DFT results

With r2SCAN+rVV10, we obtain for monoclinic Bi2CuO4Br (C2/m, monoclinic) an E_f of -1.08 eV atom⁻¹.